Computed values

Calculations on CdAu₂SiSe₃Te (#8) with MACE-MPA-0 (machine-learned potential) (remark: without LO-TO splitting) yield a maximum zone-center phonon frequency (no LO-TO splitting) of 349 1/cm. With PBEsol, we obtain for MnCdTe₂ (#160) (remark: not the ground state; without LO-TO splitting) a maximum zone-center phonon frequency (no LO-TO splitting) of 187 1/cm. With PBEsol, we obtain for AgAuNi₂Sb₄ (#10) (remark: without LO-TO splitting) a maximum zone-center phonon frequency (no LO-TO splitting) of 212 1/cm. With HSE06, we obtain for Hg₃Ta (#187) (remark: without LO-TO splitting) a maximum zone-center phonon frequency (no LO-TO splitting) of 157 1/cm.